N on C's site at the single Shockley stacking fault (3,1) on (0001) in SiC (P63mc) (4H polytype, Zhdanov numbers counted towards the Si face, charge +1, relative to its hexagonal site in the bulk on the polar fault's lower-energy side) was studied in HSE06 on r2SCAN geometries (VASP) (remark: not checked against measurements; uncertain by about 0.005 eV from the potential step across the fault), where its site energy at 0.9 Å from the fault center toward the cation face (cubic stacking) equals 0.117 eV, its relative defect energy ΔE at a cubic (k) site 1.6 Å from the fault mid-plane towards the anion-polar face equals 0.040 eV and its relative defect energy ΔE at a hexagonal (h) site 4.1 Å from the fault mid-plane towards the anion-polar face equals 0.002 eV.

Se_Ge at the (111) extrinsic stacking fault in Ge (Fd-3m) (net charge 0, measured from its energy on the bulk site) was studied in HSE06 on r2SCAN geometries (VASP) (remark: not checked against measurements; the reference site may not be converged), where its segregation energy in a cubic-stacked layer 1.2 Å from the fault centre equals -0.187 eV and its E_site at d = 2.0 Å from the fault center (hexagonal layer) equals -0.141 eV.